Calculated properties

formula, symmetry, theory, volume [Å³/atom]
VW8Mo4, R-3m, PET-OMat-S (machine-learned potential), 16